Computed values

Within DFT (r2SCAN), Sr3Zn3Si (space group C2/m) is found to have a nearest neighbours (Zn–Si) of 2.57 Å, a nearest neighbours (Zn–Zn) of 2.67 Å and a nearest neighbours (Sr–Zn) of 3.18 Å.